Calculated properties

crystal, symmetry, case, method, remark, result
2H-MoS2, P63/mmc, "Ti on Mo's site, 2H polytype, at the measured lattice, charge 0, atom: Mo with 6 S at 2.39 to 2.40 Å, 3.2 Å from the defect", HSE06 ΔSCF on r2SCAN geometries, "such values missed their lab check, which had only other elements", Mo 3d XPS chemical shift relative to the defect-free host -0.28 eV
gaseous OsO2Cl, -, name: chlorodioxoosmium, G0W0@ωB97X-D3(BJ)//ωB97X-D3(BJ), not checked against measurements, "binding energy of occupied level 13, counted from the highest, with levels of like energy grouped 15.6 eV; binding energy of occupied level 14, counted from the highest, with levels of like energy grouped 16.3 eV; binding energy of occupied level 15, counted from the highest, with levels of like energy grouped 16.7 eV; binding energy of occupied level 16, counted from the highest, with levels of like energy grouped 26.0 eV; binding energy of occupied level 17, counted from the highest, with levels of like energy grouped 29.7 eV; binding energy of occupied level 18, counted from the highest, with levels of like energy grouped 30.7 eV"
hafnium zirconium oxide HfZrO4, Pc, "H–Ta complex (H_{i}–Ta_{Hf}), spin magnetic moments of 1 and 0 μB in charge states +1 and 0, respectively, metastable in charge state +1", r²SCAN, "one charge is never the lowest (negative U); one vibration describes it poorly; the host also self-traps holes; from an extrapolated curve; such barriers missed their lab check, and real ones can be far lower", Marcus barrier for hole capture in charge state 0 0.01 eV
amorphous 1:1:2 indium-gallium-zinc oxide, -, "O atom (bonded to 2 In and 2 Zn; 3.13 Å from the defect) at interstitial H (charge -1; as H on metal; nearest metals Zn at 1.8 Å, Zn at 1.8 Å, Zn at 2.5 Å, Zn at 2.7 Å and In at 3.0 Å)", LAK on r2SCAN geometries, such values missed their lab check; a learned potential made the glass; usually not the lowest form at this charge, ¹⁷O quadrupole coupling C_Q (eQV_zz/h) 1.80 MHz
interstitial H atom in the vicinity of the a-ZrO2/a-Al2O3 interface, -, "d = 0.3 Å from interface 2 into a-Al2O3, bonding: 1 O (q = +1), 2 Zr (q = -1)", TASK, "one site in one model; a metastable level in HSE06; the H stays a proton, with its electrons on the stack's own atoms; the same calculation in HSE06 missed its lab check", thermodynamic transition level ε(0/-1) relative to the valence band maximum of amorphous ZrO2 1.70 eV
gallium phosphide GaP, -, "H–vacancy complex (H_{i}–V_{Ga}), charge 0, spin 1, about C3v symmetry, nucleus: H with 1 P at 1.41 Å, part of the defect, 2.86 Å from the atom with the most spin", DD-PBE0 on HSE06 geometries, -, isotropic ¹H HFCC a_iso 0.07 MHz; T(¹H) (A∥ = A_iso + 2T) 0.64 MHz; atomic spin population (Voronoi partitioning) 0.037 electrons
HfSiO4, I41/amd, "P on Si's site next to a vacancy of O, charge 0, spin 1/2, about Cs symmetry, nucleus: Si with 4 O at 1.63 Å, 7.21 Å from the atom with the most spin", PBEsol on HSE06 geometries, this charge is never the stable one; the isotropic part lacks core polarization, isotropic part of the ²⁹Si hyperfine tensor -13.5 MHz; axial spin-dipolar term b of the ²⁹Si A-tensor (A∥ = a_iso + 2b) -0.69 MHz
amorphous indium-zinc oxide (1:2 In:Zn), -, "O atom (bonded to 1 In and 2 Zn; 3.75 Å from the defect) at interstitial H (charge +1; as a hydroxyl; nearest metals In at 2.5 Å, In at 2.5 Å, In at 2.6 Å, In at 2.7 Å and In at 3.5 Å)", r²SCAN, such values missed their lab check; a learned potential made the glass; includes a lasting rearrangement of the glass, ¹⁷O quadrupole coupling C_Q (eQV_zz/h) 3.97 MHz; electric-field-gradient (EFG) asymmetry η 0.27
amorphous HfO2 layer between (001)-oriented TaN electrodes with an additional 4.8 oxygen atoms per square nanometre, -, "Ta atom (bonded to 1 O at 2.08 Å, 5 N at 2.23 to 2.39 Å and 1 Ta at 2.75 Å; 2.9 Å from the defect's centre; in the electrode's outer plane) at H on O's site (1.9 Å into the amorphous HfO2 from the electrode's outer plane) in a stack", PBEsol ΔSCF on r2SCAN geometries, "atoms' shifts narrowly missed their lab check; one small model of the interface; the stack has a lower, rebuilt form; includes a wider rearrangement of the stack; atoms move off their sites", "ΔE_B(Ta 4f) relative to TaF5 vapor (solid referred to the Fermi level, vapor to the vacuum level) -11.50 eV; Ta 4f binding energy shift with respect to the average peak position within the electrode without the defect -0.11 eV; initial-state component of the Ta 4f binding-energy shift, referenced to the average peak position inside the electrode in the defect-free structure -0.18 eV; final-state contribution to the Ta 4f core-level shift relative to the mean line inside the electrode without the defect 0.07 eV"
one additional F atom incorporated in an amorphous Ir45Ta55 matrix, -, "in one simulation cell, at the highest saddle point of the most favorable long-range diffusion path, 2.04, 2.09 and 2.26 Å from neighboring Ta atoms", r²SCAN, "a learned potential made the glass; no mode is imaginary here, as the unstable one also moves the host", "F vibrational frequency (frozen host, lowest of three modes) 148 cm^-1; middle of the three F normal-mode frequencies in a rigid host 355 cm^-1; highest of the three F vibrational frequencies with host atoms fixed 474 cm^-1"
clean Ge(100)-p(2×2) surface with asymmetric dimers, -, "adsorbed product of the step SiH2(NEt2)2 → SiH2(NEt2)* + NEt2*, surface concentration Γ = 0.78 nm⁻²", r2SCAN on r2SCAN+rVV10 geometries, the product may have lower forms, adsorption-induced vacuum level shift ΔE_vac (relative to the surface without adsorbate) -0.54 eV
hydroxylated m-HfO2(-111) with terminal and bridging OH coverages of 2.3 and 2.3 nm⁻², -, "C atom (in C9H16HfN2; bonded to 2 H, N and Hf) of the adsorbed product of the step O-Hf(C5H5)(NMe2)2* + O → O-Hf(C5H5)(NMe2)(NMeCH2)* + OH (earlier: HfCp(NMe2)3 binds at O-H and loses NMe2 as HNMe2), surface concentration Γ = 0.76 nm⁻²", r2SCAN ΔSCF on r2SCAN+rVV10 geometries, "its lab check passed, but had no case like this; the product may have lower forms", BE(C 1s) relative to E_vac of the surface prior to adsorption (single-line experimental calibration) 289.55 eV
amorphous gallium-zinc oxide (1:2 Ga:Zn), -, "O atom (bonded to 1 Ga and 3 Zn; 3.74 Å from the defect) at interstitial H (charge -1; as H on metal; nearest metals Zn at 1.6 Å, Zn at 1.8 Å, Ga at 3.2 Å, Ga at 3.4 Å and Zn at 3.5 Å)", HSE06 on r2SCAN geometries, such values missed their lab check; a learned potential made the glass; usually not the lowest form at this charge; includes a lasting rearrangement of the glass, ¹⁷O quadrupole coupling C_Q (eQV_zz/h) -1.99 MHz
Rh(acac)(cod) adsorbed on Rh(211) precovered with 5.6 Al per nm², -, "1.78 nm² cell, acac: acetylacetonate, cod: 1,5-cyclooctadiene", rev-vdW-DF2, it may split as it lands, net Bader charge of the adsorbate -1.75 e; adsorption-induced work function change -0.80 eV; highest unscaled harmonic adsorbate frequency ω_max 3069 cm^-1
alpha-quartz SiO2, P3221, "interstitial K, charge 0, spin 1/2, about C1 symmetry", HSE06, this charge is never the stable one, total spin-up minus spin-down population of the K atoms 0.00 electrons; total spin-up minus spin-down population of the O atoms 0.40 electrons; total spin-up minus spin-down population of the Si atoms 0.59 electrons
BiSbTe3, P2/m, "F-on-Te substitution (F_{Te}), ordered alloy, 1e, local environment 2Sb+4Bi, average bond 3.23 Å", r2SCAN+rVV10 with HSE06 band edges, this method missed its lab check, most positive stable charge state 1 e; lowest stable defect charge state -1 e
amorphous In-Zn oxide (In:Zn = 1:1), -, "O atom (bonded to 3 In and 1 Zn; 3.33 Å from the defect) at interstitial H (charge -1; as a hydroxyl; nearest metals In at 2.5 Å, In at 2.7 Å, In at 2.8 Å, In at 2.8 Å and In at 3.1 Å)", LAK on r2SCAN geometries, "such values missed their lab check; a learned potential made the glass; it may ionize in a larger cell; metals trap two of the electrons, and in HSE06 such forms are almost never as stable as charge +1", ¹⁷O quadrupole coupling C_Q (eQV_zz/h) -2.54 MHz
clean (100)-oriented platinum surface, -, "recoil ejection of Pt from the surface, outermost platinum atom, bonded to 8 Pt neighbors in the surface, launched outward along the normal with 7.418 eV, 1.23 nm² surface cell at 0 K, one trajectory", r2SCAN molecular dynamics, -, Pt height change z(21.64 fs) − z(0) 0.58 Å; Pt height change z(39.55 fs) − z(0) 1.02 Å; Pt height change z(63.12 fs) − z(0) 1.56 Å; Pt height change z(85.58 fs) − z(0) 2.00 Å; Pt height change z(118.26 fs) − z(0) 2.53 Å; Pt height change z(160.26 fs) − z(0) 3.04 Å
amorphous 2:3:1 indium-gallium-zinc oxide, -, "In atom (bonded to 5 O; 2.76 Å from the defect) at an O vacancy with one H 2.5 Å away (charge -1; as H on metal; the missing O was bonded to 2 In, 1 Ga and 1 Zn; the metals nearest to the vacant site are In at 1.6 Å, Ga at 1.7 Å, Zn at 2.3 Å, In at 2.6 Å and In at 3.5 Å)", r²SCAN, "such values missed their lab check, which had only other elements; a learned potential made the glass; metals trap two of the electrons, and in HSE06 such forms are almost never as stable as charge +1", ¹¹⁵In nuclear quadrupole coupling constant (C_Q) 270 MHz; electric-field-gradient (EFG) asymmetry η 0.80
gaseous CoCp(CO)(py), -, name: carbonyl(cyclopentadienyl)(pyridine)cobalt, G0W0@ωB97X-D3(BJ)//ωB97X-D3(BJ), not checked against measurements; a ground state's spin is unsure, "binding energy of occupied level 1, counted from the highest, with levels of like energy grouped 6.2 eV; binding energy of occupied level 2, counted from the highest, with levels of like energy grouped 6.5 eV; binding energy of occupied level 3, counted from the highest, with levels of like energy grouped 6.6 eV; binding energy of occupied level 4, counted from the highest, with levels of like energy grouped 7.1 eV; binding energy of occupied level 5, counted from the highest, with levels of like energy grouped 7.4 eV; binding energy of occupied level 6, counted from the highest, with levels of like energy grouped 7.9 eV"
H-covered InN(000-1), -, "reaction Mg(C5H5)2(g) + H* → MgC5H5* + C5H6(g) (exchange with a surface group; the molecule's C atom bonds to the surface group's H atom, and the rest of the molecule stays on the surface) at a surface N atom, H on three top atoms in four, 1.30 nm² cell", RPBE//r2SCAN+rVV10, not checked against measurements, "adsorption energy before reaction (negative if bound) 0.29 eV; net reaction energy including product desorption, from separated reactants to separated products 0.46 eV; ΔE_rxn from the separated reactants to the adsorbed products, prior to desorption 1.29 eV; E_des of the gaseous product -0.83 eV"
prereactive complex in the gas-phase abstraction reaction of W(CH3)6 with OH forming W(CH2)(CH3)5 and H2O, -, total electron spin 1/2, ωB97X-D3(BJ), -, ΔS with respect to the free reactants at 298 K and 1 bar -109.4 J/(mol K); Hirshfeld charge of the first reactant fragment -0.01 e; fragment spin population of reactant 1 0.03
gas-phase dissociation Se(NH2)(NHtBu) → Se(NH2) + NHtBu, -, -, ωB97M-V//ωB97X-D3(BJ), not checked against measurements, energy required to break the bond at T = 0 K 2.16 eV
gaseous Sb(NH2)3, -, name: triamidoantimony, G0W0@ωB97X-D3(BJ)//ωB97X-D3(BJ), not checked against measurements, "binding energy of occupied level 8, counted from the highest, with levels of like energy grouped 16.3 eV; binding energy of occupied level 9, counted from the highest, with levels of like energy grouped 17.8 eV; binding energy of occupied level 10, counted from the highest, with levels of like energy grouped 25.9 eV; binding energy of occupied level 11, counted from the highest, with levels of like energy grouped 26.6 eV"
"Ga vacancy near the SiO2/GaN interface, polar faces", -, "3.9 Å into the GaN from interface 2 (N-face (000-1) GaN against SiO2), site bonded to 4 N", HSE06, one site in one model; the defect moves or rebonds away from this site, "total spin magnetic moment (q = +4) 1 μB; shortest N–N internuclear distance across the vacancy with defect charge q = +4 1.26 Å; maximum Hirshfeld spin moment on a single atom (N), charge state +4 0.76 μB"
the gas-phase protolysis In(CH3O)2F + CH3OH → In(CH3O)3 + HF, -, -, ωB97X-D3(BJ), -, entropy change of the reaction at 298 K and 1 bar -21.2 J/(mol K); ΔZPVE from reactants to products -7.1 kJ/mol
interstitial Ti in organosilicate glass (SiCOH) with a CH3/Si ratio of 2/3, -, averaged over the lowest-energy site in each cell, HSE06 on r2SCAN geometries, not checked against measurements; the glass is a bond-switching model, (2+/+) charge transition level above the VBM 3.43 eV; (+/0) charge transition level above the VBM 4.70 eV
hexagonal GeO2, -, "F–Al complex (F_{O}–Al_{Ge}), lowest-energy configuration for each charge state", HSE06, the supercell may bias an open shell's anisotropy; not checked against measurements, "dE_f/dε_∥ ((001) biaxial strain, tension positive, charge state +1, E_F = E_VBM) 4 meV/%; dE_f/dε for uniaxial stress ∥ [100] (ε > 0 in tension, q = +1, E_F = E_VBM, min. over orientations) -1 meV/%; max. dE_f/dε over orientations (uniaxial stress ∥ [100], tensile ε > 0, q = +1, E_F = E_VBM) 5 meV/%"
Ru, Fm-3m, "pulled along [100] under a steady isostatic pressure of 8 GPa, otherwise free to deform, stress and strain zeroed after pressurization", r²SCAN, past the first instability in r2SCAN, interatomic distance for the most elongated Ru–Ru neighbor pair under 25% tensile strain 2.942 Å; interatomic distance for the most elongated Ru–Ru neighbor pair under 27.5% tensile strain 2.974 Å; interatomic distance for the most elongated Ru–Ru neighbor pair under 30% tensile strain 3.008 Å; interatomic distance for the most elongated Ru–Ru neighbor pair under 32.5% tensile strain 3.041 Å
rutile (O2Ti), -, "Os-on-Ti substitution (Os_{Ti}), charge +2, spin 1, about C2h symmetry, nucleus: Ti with 6 O at 1.92 to 2.01 Å, 3.6 Å from the atom with the most spin, mean of 2 alike", r2SCAN on HSE06 geometries, hardly checked against measurements for such a metal; in a test radical the isotropic part was over 25% off the all-electron value, isotropic hyperfine parameter a for ⁴⁷Ti -1.36 MHz; dipolar hyperfine constant T for ⁴⁷Ti (A∥ = a_iso + 2T) -0.23 MHz
"Ca-substituted Zn0.67Mg0.33O in the layered hexagonal phase, kept flat, with Ca at 16.7% cation-site occupancy", -, "fully relaxed, single Zn24Mg16Ca8O48 SQS", PBEsol, not checked against measurements, a 3.533 Å; c-axis length 4.413 Å
fcc Cu Σ13 (510)[001] symmetric tilt GB with H at the boundary, -, "interstitial occupancy, solute areal density of 1.02×10¹⁴ cm⁻²", PBEsol + Landauer transport, the same calculation in r2SCAN missed its lab check on pure metals' clean boundaries; may not be converged, increase in resistance-area product over the clean boundary 0.022 fΩ m²; areal resistance 0.134 fΩ m²; mean electron reflection probability 13.2 %; Landauer–Büttiker conductance per unit area 0.9837 ×10¹⁵ S/m²